First-principles data

Compound  Symmetry  System  Theory  Average distance from each atom to its closest neighbor [Å]  Extent of the slab's atomic coordinates along the surface normal [Å]  Smallest interatomic separation [Å]
trigonal GaAl<sub>2</sub>N<sub>3</sub>  P-3m1  (11-20) facet, t<sub>film</sub> = 5.8 Å  r2SCAN  1.908  4.296  1.884